Calculated properties

crystal & space group & system & method & result & expt. \\
\hline
Ba$_{2}$Sr$_{2}$Ni$_{8}$V$_{7}$MoO$_{32}$ & P1, No. 1 & - & r²SCAN+U & ρ$_{calc}$ 4.95 g/cc; energy relative to the most stable decomposition products 22 meV/atom & - \\
platinum zinc gallium silicide (Pt$_{4}$ZnGa$_{4}$Si$_{3}$) & P$\bar{4}$2m, No. 111 & - & r²SCAN & ρ$_{calc}$ 10.00 g/cc; energy relative to the most stable decomposition products 3 meV/atom; atomisation energy per atom 4.69 eV per atom; DOS at the Fermi level 0.39 per eV per atom & - \\
GeSi$_{7}$ & I$\bar{4}$2m, No. 121 & - & r²SCAN & magnetization M 0.00 μB per atom & - \\
Ni-Pt compound Ni$_{5}$Pt$_{3}$ & P2/m, No. 10 & (111)-oriented surface & r²SCAN & vacuum work function 5.00 eV & - \\
Rb2SeS4 & C2 & - & r²SCAN+rVV10 & magnetization M 0.00 μB per atom & - \\
barium niobium oxide (Ba$_{3}$Nb$_{4}$O$_{12}$) & Im$\bar{3}$m, No. 229 & - & r²SCAN & magnetization M 0.00 μB per atom & - \\
Sr3(BO3)2 & R-3c & - & HSE06 & calculated direct band gap 6.32 eV; calculated band gap in the presence of spin-orbit coupling 6.29 eV & - \\
lithium zinc titanium oxide (Li$_{2}$ZnTi$_{3}$O$_{8}$) & P2$_{1}$3, No. 198 & - & GGA-PBEsol & bulk modulus 125 GPa & - \\
As$_{2}$O$_{5}$ & P2$_{1}$2$_{1}$2$_{1}$, No. 19 & - & r²SCAN & ρ$_{calc}$ 4.45 g/cc; energy relative to the most stable decomposition products -144 meV/atom; atomisation energy per atom 4.06 eV per atom & cohesive energy 4.32 eV per atom; As2O5 (phase not stated): density 4.32 g/cm³ (amorphous powder) \\
zirconium tantalum aluminum carbide (ZrTa$_{2}$Al$_{2}$C$_{2}$) & R$\bar{3}$m, No. 166 & - & r²SCAN & volume per atom 14.7 Å³ per atom & - \\
In-Bi compound In$_{2}$Bi & P6$_{3}$/mmc, No. 194 & (10$\bar{1}$2)-oriented surface & r²SCAN+rVV10 & vacuum work function 4.10 eV & - \\
lithium tantalum selenide (Li$_{5}$Ta$_{6}$Se$_{12}$) & P$\bar{3}$1m, No. 162 & - & r²SCAN & formation energy from the elements -1.10 eV per atom & - \\
RhHf$_{7}$V$_{7}$W$_{5}$O$_{48}$ & P1, No. 1 & - & HSE06 & calculated direct band gap 3.54 eV & - \\
alpha-Bi$_{2}$O$_{2}$(SeO$_{3}$) & - & - & the study of doping limits (r²SCAN+rVV10, against HSE06's band edges) & n-type doping limit below the conduction band minimum 1.51 eV; lowest Fermi level attainable by p-type doping, referenced to the VBM 1.29 eV & - \\
MgAgAs-type ScAuSn & - & (100)-oriented surface, slab: large & RPBE & adsorption energy of atomic hydrogen at the GGA-RPBE level -0.13 eV; ΔE$_{ads}$(CO) at the RPBE level -0.75 eV; ΔE_H* − ΔE_CO* from RPBE 0.62 eV & - \\
magnesium nickel oxide (MgNiO$_{2}$) & P4/mmm, No. 123 & V$_{Ni}$[0] center & r²SCAN+U with the RPA's correction & Ni vacancy formation energy with RPA correction 3.27 eV & - \\
PbSn$_{32}$S$_{7}$F$_{48}$ & R3, No. 146 & - & optB86b-vdW & magnetization M 0.00 μB per atom & - \\
beryllium carbide (Be$_{2}$C) & Fm$\bar{3}$m, No. 225 & Li$_{Be}$ center & the study of a defect (r²SCAN+rVV10, against HSE06's band edges) & E$_{form}$ (mid-gap Fermi level, growth conditions favoring the defect) 0.47 eV & - \\
Sc4CoSb4 & P-43m & - & r²SCAN & ρ$_{calc}$ 5.66 g/cc; atomisation energy per atom 4.37 eV per atom; DOS at the Fermi level 0.36 per eV per atom & - \\
thallium niobium selenide (Tl$_{3}$Nb$_{2}$Se$_{4}$) & R3m, No. 160 & element: Tl & r²SCAN, initial state alone & site-averaged Tl 4f7/2 BE (initial-state approximation) 117.86 eV; maximum Tl 4f7/2 BE difference between sites (initial-state estimate) 0.26 eV & - \\
copper tantalum nickel telluride (Cu$_{2}$TaNiTe$_{4}$) & Fmm2, No. 42 & (113)-oriented surface & r²SCAN+rVV10 & surface energy σ 0.50 J m⁻² & - \\
Sc-Cu-Sn compound ScCuSn & F$\bar{4}$3m, No. 216 & (110)-oriented surface & r²SCAN & vacuum work function 4.11 eV & - \\
Ti3Fe2Hg2 & I4/mmm & - & r²SCAN & ρ$_{calc}$ 9.60 g/cc; energy relative to the most stable decomposition products 49 meV/atom; atomisation energy per atom 3.59 eV per atom; DOS at the Fermi level 0.73 per eV per atom & - \\
SrCa2Ni3Ir3 & C2/m & - & r²SCAN & magnetization M 0.00 μB per atom & - \\